We ran GFN1-xTB (tight binding) on neutral Ge on the Si site (site 2 of 3) in ordered Si₂.₅Ge₁.₅C in C2, no. 5 (cell size N_atoms = 30) and found that its calculated widest gap near the Fermi level is 0.767 eV and its calculated gap between filled and empty levels is 0.767 eV.